{"compound": "amorphous organosilica (SiCOH) with a quarter of its siloxane linkages replaced by Si-CH2-Si (represented by Si32C16O48H32)", "system": "one NO molecule, diffusion bottleneck of a single cell, in an Si7O7 ring, centered 2.4 Å from the closest atom of the guest-free glass, closest contact d(N–O) = 2.57 Å", "method": "PBE0-D3(BJ) on r2SCAN+rVV10 geometries", "remark": "not checked against measurements; the glass is a bond-switching model; the search can miss sites where the gas takes an electron or reacts", "barrier to permeation (highest point of the easiest path through the glass, relative to the free gas) [eV]": 0.34, "barrier to diffusion (highest point of the easiest path through the glass, relative to the lowest site) [eV]": 0.58}
{"compound": "formation of neutral [Ag(C3H4N2)(OH)] plus H2O and H⁺ from the [Ag(C3H4N2)(H2O)2]⁺ cation in water", "system": "ligand, in any protonation state: imidazole", "method": "ωB97M-V/SMD//B3LYP-D4 with 12 explicit outer waters plus a DLPNO-CCSD(T) correction found without them", "remark": "the same calculation in ωB97M-V/SMD missed its lab check; the method's mean absolute error on like measurements is 1.9 log units", "pKa at 25 °C": 9.8}
{"compound": "Si(110) at 1 ML H coverage (one H on every top-layer Si)", "system": "reaction SnCl4 → SnCl3* + Cl* (opening one of the surface's Si-Si bonds), in-plane cell area 1.25 nm², pressure of the gas 10 Pa", "method": "transition-state theory on r2SCAN+rVV10", "remark": "this method missed its lab check on sticking probabilities; a lower path may exist; the product can fall back, so it assumes a further step that takes 1 s; with estimated vibrations", "log10 of the net rate per site in s⁻¹, ignoring competing reactions (150 °C)": -23.0, "log10 of the net rate per site in s⁻¹, ignoring competing reactions (250 °C)": -18.6, "log10 of the net rate per site in s⁻¹, ignoring competing reactions (350 °C)": -16.9, "log10 of the net rate per site in s⁻¹, ignoring competing reactions (450 °C)": -16.3}
{"compound": "Pd at an Ta site in a-TaN", "system": "unweighted average over sites", "method": "PBEsol on r2SCAN geometries", "remark": "not checked against measurements; a learned potential made the glass", "substitution energy (against bulk Pd and bulk Ta) [eV]": 2.40}
{"compound": "Si-C bond-breaking step in wet etching of low-k OSG (modeled by the SiF3-CH3 cluster) by HF plus H3O⁺ in water", "system": "associative reaction path, 1 M etchant as a preformed complex, 3 added explicit waters", "method": "B3LYP-D4/C-PCM", "remark": "this method missed its lab check", "Gibbs energy rise at 25 °C (between the two points that set ωB97M-V's barrier) [kJ/mol]": 165.8}
{"compound": "bare Ru(0001)", "system": "C6H6 adsorbed, 1.01 nm² cell", "method": "transition-state theory on rev-vdW-DF2//r2SCAN+rVV10", "remark": "this method missed its lab check on desorption", "Arrhenius activation energy of molecular desorption (250 °C) [eV]": 2.39, "log10 of the rate constant of molecular desorption in s⁻¹ (150 °C)": -11.6, "log10 of the rate constant of molecular desorption in s⁻¹ (250 °C)": -6.1, "log10 of the rate constant of molecular desorption in s⁻¹ (350 °C)": -2.5, "log10 of the rate constant of molecular desorption in s⁻¹ (450 °C)": 0.2}
{"compound": "GaN", "space_group": "P63mc", "system": "inversion domain boundary of the type IDB* on (10-10), under 3% tensile strain along the plane's normal, counting the work against that constant stress", "method": "LDA on r2SCAN geometries", "remark": "not checked against measurements", "fault energy [mJ/m²]": 297}
{"compound": "P at the bcc Mo Σ5 (310)[001] symmetric tilt GB", "system": "substitutional at a Mo site 2.1 Å from the GB plane, one solute per 0.78 nm²", "method": "r2SCAN", "remark": "this method missed its lab check", "segregation energy from a substitutional site in bulk Mo (negative if bound) [eV]": -0.52}
{"compound": "gaseous MoF(OH)⁻", "system": "sextet, anion of: fluoro(hydroxo)molybdenum", "method": "ωB97M-V//ωB97X-D3(BJ)", "remark": "the doublet is spin-contaminated, so the true gap may differ much; a ground state's spin is unsure", "electronic energy of the doublet relative to the sextet [eV]": 0.39}
{"compound": "cubic silver", "space_group": "Fm-3m", "system": "cadmium replacing silver at the intrinsic stacking fault on the (111) plane, ΔE = E(site) − E(bulk site)", "method": "r2SCAN (VASP)", "remark": "not checked against measurements", "site energy (1.2 Å from the fault's middle, in hexagonal stacking) [eV]": -0.011, "site energy (3.6 Å from the fault's middle, in cubic stacking) [eV]": -0.001, "site energy (5.9 Å from the fault's middle, in cubic stacking) [eV]": 0.002, "site energy (10.7 Å from the fault's middle, in cubic stacking) [eV]": 0.001}
{"compound": "gaseous AlF3(OMe2)", "system": "name: (dimethyl ether)trifluoroaluminium", "method": "binary-encounter-Bethe (BEB) theory on Hartree-Fock orbitals with an ωB97M-V threshold", "remark": "not checked against measurements", "total electron-impact ionization cross section at 15 eV [Å²]": 0.154, "total electron-impact ionization cross section at 20 eV [Å²]": 1.52, "total electron-impact ionization cross section at 30 eV [Å²]": 5.14, "total electron-impact ionization cross section at 50 eV [Å²]": 9.03, "total electron-impact ionization cross section at 70 eV [Å²]": 10.5, "total electron-impact ionization cross section at 100 eV [Å²]": 11.1}
{"compound": "the gas-phase silylation Pt(CH3)2(CO)2 + SiH4 → Pt(SiH3)(CH3)(CO)2 + CH4", "method": "ωB97X-D3(BJ)", "transition-state entropy at 298 K and 1 bar (relative to the separated reactants, singlet path, step 2 of 2) [J/(mol K)]": -138.4, "zero-point contribution to the transition-state enthalpy (relative to the separated reactants, singlet path, step 2 of 2) [kJ/mol]": 3.7}
{"compound": "HCOO adsorbed on Ni(111)", "method": "rev-vdW-DF2", "net Bader charge on the adsorbate [e]": -0.59, "work function change on adsorption (one adsorbate per 0.85 nm²) [eV]": -0.29, "highest harmonic wavenumber of the adsorbate [cm-1]": 2951}
{"compound": "single W atom adsorbed on a suspended 2H-WTe2 monolayer", "method": "HSE06", "remark": "the defect holds the carrier little better than the perfect sheet does; the same atoms are lower as another defect; such values missed their lab check", "transition level above valence band (0/-1) [eV]": 1.70, "transition level below conduction band (0/-1) [eV]": -0.18, "transition level relative to the vacuum level (0/-1) [eV]": -3.29}
{"compound": "monoclinic HfO2", "space_group": "P21/c", "system": "N on O's site next to interstitial H, on the O site with 4 Hf neighbours at a mean 2.20 Å, net spin 1 μB at charge -1 and 0 μB at charge -2, in a metastable form at charge -1", "method": "r2SCAN", "remark": "one charge is never the lowest (negative U); the pair isn't bound at some charges; such energies were too low in their lab check", "vertical emission energy if radiative (electron capture at charge -1) [eV]": 0.54, "vertical photoionization energy (electron release from charge -2) [eV]": 3.94}
{"compound": "orthorhombic titanium disilicide", "space_group": "Cmcm", "system": "silicon self-interstitial (Si_i)", "method": "r2SCAN", "remark": "another form has nearly the same energy", "relaxation volume (216-site supercell) [Å³]": 20.0, "distance from the defect atom to the nearest Si atom [Å]": 2.21}
{"compound": "the gas-phase dissociative electron attachment e⁻ + TiCl4(OH2) → TiCl3(OH2)⁻ + Cl", "method": "r2SCAN-D4//ωB97X-D3(BJ)", "remark": "not checked against measurements", "thermochemical threshold energy at 0 K [eV]": 2.11}
{"compound": "amorphous SiO2 surface with an OH density of 4.1 nm⁻²", "system": "reaction O-H* + SiCl4 → O-SiCl3* + HCl (first ligand exchange), in-plane supercell area 1.45 nm²", "method": "transition-state theory on RPBE//r2SCAN+rVV10", "remark": "r2SCAN+rVV10 missed its lab check on barriers; one patch of a glass that a learned potential made", "log10 of the rate of crossing the barrier in s⁻¹ (from the gas at 1 Torr, per free site, 100 °C)": -19.3, "log10 of the rate of crossing the barrier in s⁻¹ (from the gas at 1 Torr, per free site, 200 °C)": -15.2, "log10 of the rate of crossing the barrier in s⁻¹ (from the gas at 1 Torr, per free site, 300 °C)": -12.5, "log10 of the rate of crossing the barrier in s⁻¹ (from the gas at 1 Torr, per free site, 400 °C)": -10.6}
{"compound": "freestanding Ga2O3 membrane with (001) faces and 6 cation layers, taken from the β polymorph (C2/m)", "system": "indexed on a 12.2 × 3.0 × 5.8 Å cell, 2×1 cell, with 2 × (O replaced by 2 F) on each face per 37 Å² cell", "method": "r2SCAN+rVV10", "remark": "not checked against measurements; the k-mesh can miss a band edge", "electron affinity (from the bulk band edge, mean of both faces) [eV]": 7.32}
{"compound": "rhombohedral PZT 50/50", "space_group": "R3m", "system": "interstitial nitrogen atom (N_i)", "method": "HSE06", "remark": "a lower state may be missing; the host's gap is unsure; this method missed its lab check", "transition level above valence band (+3/0) [eV]": 1.58, "transition level below conduction band (+3/0) [eV]": 2.35, "transition level above valence band (0/-1) [eV]": 1.73, "transition level below conduction band (0/-1) [eV]": 2.19}
{"compound": "gas-phase dissociative ionization e⁻ + Sb(vinyl)Cl2 → Sb(vinyl)Cl + Cl⁺ + 2 e⁻", "method": "ωB97M-V//ωB97X-D3(BJ)", "remark": "not checked against measurements", "thermochemical threshold energy at 0 K [eV]": 16.33}
{"compound": "B–O bond scission of BO* to B* + O* over the Al termination of RuAl(100)", "method": "optB88-vdW//rev-vdW-DF2", "remark": "not checked against measurements", "reaction energy (each species adsorbed separately) [eV]": 1.36}
{"compound": "wurtzite GaN with Ca on 33.3% of the cation sites and Nb on 16.7% of the cation sites", "system": "stress-free, one quasi-random Ga24Ca16Nb8N48 cell", "method": "r2SCAN+rVV10", "effective coordination number of Ga": 3.6, "mean bond length of Ga [Å]": 1.953, "effective coordination number of Nb": 3.9, "mean bond length of Nb [Å]": 1.958, "effective coordination number of Ca": 3.9, "mean bond length of Ca [Å]": 2.299}
{"compound": "non-crystalline In–Ga–Zn oxide with [In]:[Ga]:[Zn] = 10:1:1", "system": "O atom (of those within 4 Å) whose 1s level changes most at an O vacancy (charge 0)", "method": "r2SCAN with half a core hole", "remark": "such values missed their lab check; a learned potential made the glass; most sites may ionize in a larger cell; some sites include a lasting rearrangement of the glass", "onset of the O K-edge absorption (where the cross-section reaches 0.25 Mb, with 1 eV broadening, calibrated to ZnO's measured peak, mean over 14 sites) [eV]": 531.01, "onset of the O K-edge absorption (where the cross-section reaches 0.25 Mb, with 1 eV broadening, calibrated to ZnO's measured peak, lowest of 14 sites) [eV]": 530.51, "onset of the O K-edge absorption (where the cross-section reaches 0.25 Mb, with 1 eV broadening, calibrated to ZnO's measured peak, highest of 14 sites) [eV]": 531.30, "scatter (1σ) of the onset of the O K-edge absorption (over 14 sites) [eV]": 0.23, "onset of the O K-edge absorption (where the cross-section reaches 0.25 Mb, with 1 eV broadening, calibrated to ZnO's measured peak, mean over the 3 sites where it's bonded to 2 In and 1 Ga) [eV]": 531.09, "onset of the O K-edge absorption (where the cross-section reaches 0.25 Mb, with 1 eV broadening, calibrated to ZnO's measured peak, mean over the 5 sites where it's bonded to 4 In) [eV]": 530.91}